ordered Ga0.5Al0.5Se0.5S0.5, 2D form by r²SCAN-L (remark: doubtful) → E_vac − E_VBM 5.6 eV